We ran HSE03 on V2MoAu in P4/nmm and found that its density of states within about 0.2 eV of the Fermi level is 0.643 states/eV per atom.

When the (010) surface plane of Ba3Al2GeSi in Imm2 (12.5 Å thick) is calculated with HISS (remark: doubtful: it includes the strain energy of another functional's geometry), the surface energy is 0.80 J/m2.

We ran HSE06 on a neutral vacancy on the Li sublattice in LiVO2 in I4_1/amd (32-site supercell) (remark: doubtful: the run may have ended in a false, metastable or unconverged electronic or spin state) and found that its density of states within about 0.4 eV of the Fermi level is 0.166 states/eV per atom, its spin polarisation near the Fermi level is 6.48 %, its net spin moment of the cell is 0.872 μB and its largest spin moment on one atom is 1.606 μB.

We ran PBE0-1/3 on MnPtSe2S2 in P2/m (remark: not the ground state) and found that its net magnetic moment is 0.50 μB/atom.